Calculations on rock-salt barium oxide with HSE06 yield an electron complexity factor (HSE06) of 3.6, a HSE06 electron effective mass along the lightest direction of 0.50 m0, a HSE06 electron effective mass along the heaviest direction of 0.50 m0, an assured N_v*K* for electrons (HSE06) of 3.6, an assured electron density-of-states effective mass (HSE06) of 1.16 m0 and a minimum vertical separation between the two lowest conduction bands near the CBM (HSE06, up to 5 eV) of 4.12 eV.
Calculations on Ga₂GeO₅ in No. 58 with HSE06 yield an electron complexity factor (HSE06) of 1, a HSE06 electron effective mass along the lightest direction of 0.31 m0, a HSE06 electron effective mass along the heaviest direction of 0.34 m0, a minimum vertical separation between the two lowest conduction bands near the CBM (HSE06) of 2.75 eV, an assured N_v*K* for electrons (HSE06) of 1 and an assured electron density-of-states effective mass (HSE06) of 0.32 m0.
With HSE06, we obtain for Mg3Be8Al6Ge2N16 in P-3m1 an electron complexity factor (HSE06) of 1, a HSE06 electron effective mass along the lightest direction of 0.35 m0, a HSE06 electron effective mass along the heaviest direction of 0.54 m0, a minimum vertical separation between the two lowest conduction bands near the CBM (HSE06) of 0.25 eV, an assured N_v*K* for electrons (HSE06) of 1 and an assured electron density-of-states effective mass (HSE06) of 0.38 m0.
With HSE06, we obtain for Ba₂HfO₆Sn in No. 225 an electron complexity factor (HSE06) of 1, a HSE06 electron effective mass along the lightest direction of 0.37 m0, a HSE06 electron effective mass along the heaviest direction of 0.37 m0, a minimum vertical separation between the two lowest conduction bands near the CBM (HSE06) of 0.50 eV, an assured N_v*K* for electrons (HSE06) of 1 and an assured electron density-of-states effective mass (HSE06) of 0.36 m0.
Calculations on YAgO2 in R-3m with HSE06 yield an electron complexity factor (HSE06) of 1.1, a HSE06 electron effective mass along the lightest direction of 0.38 m0, a HSE06 electron effective mass along the heaviest direction of 0.96 m0, an assured N_v*K* for electrons (HSE06) of 1.1, an assured electron density-of-states effective mass (HSE06) of 0.68 m0 and a minimum vertical separation between the two lowest conduction bands near the CBM (HSE06, up to 5 eV) of 3.25 eV.
With HSE06, we obtain for AlO₄ScZn in No. 10 an electron complexity factor (HSE06) of 1, a HSE06 electron effective mass along the lightest direction of 0.39 m0, a HSE06 electron effective mass along the heaviest direction of 0.52 m0, a minimum vertical separation between the two lowest conduction bands near the CBM (HSE06) of 0.72 eV, an assured N_v*K* for electrons (HSE06) of 1 and an assured electron density-of-states effective mass (HSE06) of 0.43 m0.
With HSE06, we obtain for BeSiN2 in Pmc21 an electron complexity factor (HSE06) of 2, a HSE06 electron effective mass along the lightest direction of 0.34 m0, a HSE06 electron effective mass along the heaviest direction of 0.58 m0, a minimum vertical separation between the two lowest conduction bands near the CBM (HSE06) of 2.17 eV, an assured N_v*K* for electrons (HSE06) of 2 and an assured electron density-of-states effective mass (HSE06) of 0.74 m0.
With HSE06, we obtain for OSe₃Te in No. 1 an electron complexity factor (HSE06) of 1.3, a HSE06 electron effective mass along the lightest direction of 0.98 m0, a HSE06 electron effective mass along the heaviest direction of 4.18 m0, a minimum vertical separation between the two lowest conduction bands near the CBM (HSE06) of 0.24 eV, an assured N_v*K* for electrons (HSE06) of 1.2 and an assured electron density-of-states effective mass (HSE06) of 1.85 m0.
Calculations on AlCaNdO₄ in No. 107 with HSE06 (remark: without spin-orbit coupling) yield an electron complexity factor (HSE06) of 1, a HSE06 electron effective mass along the lightest direction of 0.49 m0, a HSE06 electron effective mass along the heaviest direction of 0.78 m0, a minimum vertical separation between the two lowest conduction bands near the CBM (HSE06) of 1.79 eV, an assured N_v*K* for electrons (HSE06) of 1 and an assured electron density-of-states effective mass (HSE06) of 0.56 m0.
With HSE06, we obtain for ScGaO3 in C2/m an electron complexity factor (HSE06) of 1, a HSE06 electron effective mass along the lightest direction of 0.39 m0, a HSE06 electron effective mass along the heaviest direction of 0.55 m0, a minimum vertical separation between the two lowest conduction bands near the CBM (HSE06) of 0.68 eV, an assured N_v*K* for electrons (HSE06) of 1 and an assured electron density-of-states effective mass (HSE06) of 0.45 m0.
With HSE06, we obtain for Ga₄O₉Sc₂ in No. 12 an electron complexity factor (HSE06) of 1, a HSE06 electron effective mass along the lightest direction of 0.37 m0, a HSE06 electron effective mass along the heaviest direction of 1.36 m0, a minimum vertical separation between the two lowest conduction bands near the CBM (HSE06) of 0.74 eV, an assured N_v*K* for electrons (HSE06) of 1 and an assured electron density-of-states effective mass (HSE06) of 0.50 m0.
Calculations on AlInO₃ in No. 194 with HSE06 yield an electron complexity factor (HSE06) of 1, a HSE06 electron effective mass along the lightest direction of 0.30 m0, a HSE06 electron effective mass along the heaviest direction of 0.32 m0, a minimum vertical separation between the two lowest conduction bands near the CBM (HSE06) of 1.47 eV, an assured N_v*K* for electrons (HSE06) of 1 and an assured electron density-of-states effective mass (HSE06) of 0.30 m0.
Calculations on Bi2MoO6 in Pca21 with HSE06 yield an electron complexity factor (HSE06) of 1.2, a HSE06 electron effective mass along the lightest direction of 0.86 m0, a HSE06 electron effective mass along the heaviest direction of 10.57 m0, a minimum vertical separation between the two lowest conduction bands near the CBM (HSE06) of 0.03 eV, an assured N_v*K* for electrons (HSE06) of 1.2 and an assured electron density-of-states effective mass (HSE06) of 1.76 m0.
Calculations on BeO₉Si₄ in No. 5 with HSE06 yield an electron complexity factor (HSE06) of 1, a HSE06 electron effective mass along the lightest direction of 0.49 m0, a HSE06 electron effective mass along the heaviest direction of 0.52 m0, a minimum vertical separation between the two lowest conduction bands near the CBM (HSE06) of 1.53 eV, an assured N_v*K* for electrons (HSE06) of 1 and an assured electron density-of-states effective mass (HSE06) of 0.50 m0.
Calculations on β-NaFeO2-type magnesium silicon nitride with HSE06 yield an electron complexity factor (HSE06) of 1, a HSE06 electron effective mass along the lightest direction of 0.36 m0, a HSE06 electron effective mass along the heaviest direction of 0.38 m0, a minimum vertical separation between the two lowest conduction bands near the CBM (HSE06) of 1.07 eV, an assured N_v*K* for electrons (HSE06) of 1 and an assured electron density-of-states effective mass (HSE06) of 0.36 m0.
With HSE06, we obtain for AlGaMgN₂O in No. 36 an electron complexity factor (HSE06) of 1, a HSE06 electron effective mass along the lightest direction of 0.27 m0, a HSE06 electron effective mass along the heaviest direction of 0.28 m0, a minimum vertical separation between the two lowest conduction bands near the CBM (HSE06) of 2.48 eV, an assured N_v*K* for electrons (HSE06) of 1 and an assured electron density-of-states effective mass (HSE06) of 0.27 m0.
With HSE06, we obtain for CdO₄Zn₃ in No. 156 an electron complexity factor (HSE06) of 1, a HSE06 electron effective mass along the lightest direction of 0.23 m0, a HSE06 electron effective mass along the heaviest direction of 0.25 m0, a minimum vertical separation between the two lowest conduction bands near the CBM (HSE06) of 2.32 eV, an assured N_v*K* for electrons (HSE06) of 1 and an assured electron density-of-states effective mass (HSE06) of 0.24 m0.
Calculations on chernovite-(Y) (yttrium arsenate) with HSE06 yield an electron complexity factor (HSE06) of 1, a HSE06 electron effective mass along the lightest direction of 0.45 m0, a HSE06 electron effective mass along the heaviest direction of 0.50 m0, a minimum vertical separation between the two lowest conduction bands near the CBM (HSE06) of 1.95 eV, an assured N_v*K* for electrons (HSE06) of 1 and an assured electron density-of-states effective mass (HSE06) of 0.47 m0.
With HSE06, we obtain for h-magnesium oxide an electron complexity factor (HSE06) of 1, a HSE06 electron effective mass along the lightest direction of 0.36 m0, a HSE06 electron effective mass along the heaviest direction of 0.42 m0, an assured N_v*K* for electrons (HSE06) of 1 and an assured electron density-of-states effective mass (HSE06) of 0.38 m0.
With HSE06, we obtain for Ga2TaSbO8 in Imm2 an electron complexity factor (HSE06) of 1, a HSE06 electron effective mass along the lightest direction of 0.34 m0, a HSE06 electron effective mass along the heaviest direction of 0.66 m0, a minimum vertical separation between the two lowest conduction bands near the CBM (HSE06) of 0.50 eV, an assured N_v*K* for electrons (HSE06) of 1 and an assured electron density-of-states effective mass (HSE06) of 0.43 m0.
Calculations on α-gallium phosphate in No. 152 with HSE06 yield an electron complexity factor (HSE06) of 1, a HSE06 electron effective mass along the lightest direction of 0.50 m0, a HSE06 electron effective mass along the heaviest direction of 0.52 m0, a minimum vertical separation between the two lowest conduction bands near the CBM (HSE06) of 1.18 eV, an assured N_v*K* for electrons (HSE06) of 1 and an assured electron density-of-states effective mass (HSE06) of 0.51 m0.
With HSE06, we obtain for Si(SO4)2 in Pnnm an electron complexity factor (HSE06) of 1, a HSE06 electron effective mass along the lightest direction of 0.35 m0, a HSE06 electron effective mass along the heaviest direction of 0.64 m0, a minimum vertical separation between the two lowest conduction bands near the CBM (HSE06) of 2.66 eV, an assured N_v*K* for electrons (HSE06) of 1 and an assured electron density-of-states effective mass (HSE06) of 0.48 m0.
With HSE06, we obtain for GeO₃Tl₂ in No. 36 an electron complexity factor (HSE06) of 3.9, a HSE06 electron effective mass along the lightest direction of 0.34 m0, a HSE06 electron effective mass along the heaviest direction of 0.55 m0, a minimum vertical separation between the two lowest conduction bands near the CBM (HSE06) of 0.97 eV, an assured N_v*K* for electrons (HSE06) of 3.9 and an assured electron density-of-states effective mass (HSE06) of 1.06 m0.
With HSE06, we obtain for CdO₂Sr in No. 166 an electron complexity factor (HSE06) of 1, a HSE06 electron effective mass along the lightest direction of 0.29 m0, a HSE06 electron effective mass along the heaviest direction of 0.31 m0, an assured N_v*K* for electrons (HSE06) of 1, an assured electron density-of-states effective mass (HSE06) of 0.29 m0 and a minimum vertical separation between the two lowest conduction bands near the CBM (HSE06, up to 5 eV) of 4.26 eV.